Calculated properties

* a-HfO$_2$ with 6.7 OH per nm², modified by swapping OH for Cl at 1.7 per nm², recoil ejection of Hf from the surface, kick along the outward normal to the Hf atom, which has 6 Hf-O and 1 Hf-Cl bonds to the surface and lies 3.57 Å below the highest atom, 1.19 nm² cell at 0 K, one trajectory after a recoil of 12.68 eV, the departing fragment being the kicked atoms with any ligands that hung on them, less any that have broken away: r2SCAN molecular dynamics (remark: may be off, as the trajectory didn't conserve energy well; a learned potential made the glass) spin moment integrated in the departing fragment's atomic spheres at 293.36 fs 0.00 μB, spin moment integrated in the departing fragment's atomic spheres at 351.57 fs 0.00 μB, spin moment integrated in the departing fragment's atomic spheres at 439.08 fs 0.00 μB, spin moment integrated in the departing fragment's atomic spheres at 550.73 fs 0.00 μB, spin moment integrated in the departing fragment's atomic spheres at 613.55 fs 0.00 μB